a-SiO2 with a surface fluorine concentration of 4.1 at./nm², etch step (*O)3SiF + CF4(g) → (*O)2SiF2 + *OCF3 (CF4 breaking the Si-O back bond), cleavage of the 1.64 Å bond of the Si initially coordinated by F at 1.56 Å and O at 1.61, 1.62 and 1.64 Å, cell area 1.45 nm²; transition-state theory on r²SCAN+rVV10 (remark: this method missed its lab check on barriers; one patch of a glass that a learned potential made; one site of one small amorphous model; the surface is metastable, as it has a lower form); log10(r/s⁻¹) for barrier crossing per vacant site from the gas at 1 Torr and 25 °C: -49.3; log10(r/s⁻¹) for barrier crossing per vacant site from the gas at 1 Torr and 250 °C: -27.2; log10(r/s⁻¹) for barrier crossing per vacant site from the gas at 1 Torr and 600 °C: -15.3; log10(k/s⁻¹) for barrier crossing from the adsorbed state at 25 °C: -44.1; log10(k/s⁻¹) for barrier crossing from the adsorbed state at 250 °C: -20.1; log10(k/s⁻¹) for barrier crossing from the adsorbed state at 600 °C: -7.3
Ge(110), with one F on each top Ge atom, etch step Cl2(g) → Cl (on its neighbour Ge) + Cl (on the site's own Ge), with the surface's Ge-Ge (the named bond) parted (the first reaction of Cl2 near the Ge-Ge chain bond of (*Ge)(*GeF)GeF2; once the site has reacted with 1 F2), 1.36 nm² cell; transition-state theory on RPBE//r²SCAN+rVV10 (remark: r2SCAN+rVV10 missed its lab check on barriers; another bond may react more easily; this method's largest rise lies between other states); log10(rate/s⁻¹) per free site, from the gas at 1 Torr and 25 °C: -7.2; log10(rate/s⁻¹) per free site, from the gas at 1 Torr and 250 °C: -3.1; log10(rate/s⁻¹) per free site, from the gas at 1 Torr and 600 °C: -0.8